DFT results

[GGA-PBEsol] TiSnSi2O8 (space group Pm): mh* (harmonic average over directions) = 1.536 m₀
[GGA-PBE] CdHgBeTe3 (space group P3m1), under uniaxial strain of +0.75% in the [1-100] direction: theoretical minimum direct band gap = 0.428 eV
[HSEsol] Cs2NaYCl6 (space group P4/mmm), ordering with P4/mmm symmetry, 33% of pairs unlike (remark: doubtful: it includes the strain energy of another functional's geometry): energy relative to the ordered Fm-3m structure = 72.17 meV atom⁻¹
[r²SCAN] CoFe2Pt4Ni5 (space group Pmm2): electronic DOS in a window of about ±0.4 eV centered on the Fermi energy = 0.692 states/eV per atom, degree of spin polarisation around EF = -58.08 %, largest on-site spin moment = 3.300 Bohr magnetons
[GW (G₀W₀@PBE)] cubic LaAlO3 (space group Pm-3m), biaxially strained by +1.6% in the (001) plane: theoretical electronic band gap = 4.3 eV; vs expt.: unstrained LaAlO3 (perovskite, R-3c): band gap = 5.6 eV
[GGA-PBE] FeNi (space group Pm-3m): electronic DOS in a window of about ±0.2 eV centered on the Fermi energy = 1.586 states/eV per atom, degree of spin polarisation around EF = -80.83 %, largest on-site spin moment = 2.784 Bohr magnetons, ΔE relative to the CuPt-type structure = 75.97 meV atom⁻¹; vs expt.: Fe0.5Ni0.5 (alloy, Fm-3m): ordered moment = 2.54 μB (single crystal, for Fe, 300 K, disordered, neutron scattering)
[GGA-PBE] Ba2FeNbO6 (space group P4/mmm) (remark: not the ground state): ΔHf = -2.7 eV/atom
[GGA-PBEsol] Ta2NbSi6 (space group C222), biaxially strained by -3% in the (001) plane: electronic DOS in a window of about ±0.2 eV centered on the Fermi energy = 0.418 states/eV per atom, E_strain = 38.79 meV atom⁻¹, mean in-plane stress (negative in compression) = -14.63 GPa